Compound & System & Functional & Remark & Binding energy (positive = bound) relative to interstitial H located 8.3 Å into the Si, with the Fermi level at the Si valence band maximum [eV] & Energy required to move the bound H to an interstitial site 8.3 Å into the Si when the Fermi level lies at mid-gap of Si [eV] \\
\hline
Si vacancy with added H near the interface of SiO2 on Si(001) (model 3) & Si side of interface 1, d = 3.4 Å & r²SCAN & one site in one model; a nearby site is lower; a lower state of another sort isn't counted; includes a wider rearrangement of the stack; not checked against measurements & 1.56 & 2.03 \\